{"formula": "MgGeSb2O8", "sg": "C2/m", "xc": "DFT (PBEsol)", "bulk elastic modulus [GPa]": 67}
{"formula": "MgZrNi4", "sg": "F-43m", "xc": "MACE-MPA-0 (machine-learned potential)", "bulk elastic modulus [GPa]": 154}
{"formula": "CoFePt2", "sg": "I-4m2", "xc": "AM05", "remark": "not the ground state", "cell volume per atom [Å³ per atom]": 13.0}
{"formula": "Hf2InN", "sg": "R-3m", "xc": "HSE12s", "lowest q = 0 optical phonon frequency ν_opt (minus sign if imaginary) [cm^-1]": 84.93}